{"formula": "RhCuTe4", "sg": "P2/m", "case": "at 8 GPa", "xc": "r2SCAN meta-GGA", "maximum distance from Te to its first-shell neighbors [Å]": 2.919, "volume change [%]": -14.26}
{"formula": "PdAlTe4", "sg": "C2/m", "case": "-2.4% biaxial strain in the (001) plane", "xc": "r2SCAN meta-GGA", "maximum distance from Te to its first-shell neighbors [Å]": 2.787}
{"formula": "triclinic TlTeS", "sg": "P1", "case": "+0.75% biaxial strain in the (001) plane", "xc": "r2SCAN meta-GGA", "maximum distance from Te to its first-shell neighbors [Å]": 3.241, "strain component in the direction normal to (001) [%]": -0.828}
{"formula": "Cu2SnTe3", "sg": "Imm2", "case": "+1.6% biaxial strain in the (001) plane", "xc": "r2SCAN meta-GGA", "maximum distance from Te to its first-shell neighbors [Å]": 2.874, "strain component in the direction normal to (001) [%]": -1.909}
{"formula": "InGaSTe2", "sg": "Cc", "case": "-1% biaxial strain in the (001) plane", "xc": "r2SCAN meta-GGA", "maximum distance from Te to its first-shell neighbors [Å]": 2.852, "strain component in the direction normal to (001) [%]": 0.322}
{"formula": "monoclinic Li3PTeSe3", "sg": "Cm", "case": "+0.75% biaxial strain in the (100) plane", "xc": "r2SCAN meta-GGA", "maximum distance from Te to its first-shell neighbors [Å]": 2.962, "strain component in the direction normal to (100) [%]": -0.494}
{"formula": "AgAuN4Te2", "sg": "P-1", "case": "+1.5% uniaxial strain along [010]", "xc": "HSE06+D3", "maximum distance from Te to its first-shell neighbors [Å]": 2.679, "mean ε_trans [%]": -0.638}
{"formula": "monoclinic Ac2Lu2Te5S", "sg": "Cm", "case": "-2.4% biaxial strain in the (010) plane", "xc": "r2SCAN meta-GGA", "maximum distance from Te to its first-shell neighbors [Å]": 3.531, "strain component in the direction normal to (010) [%]": 1.610}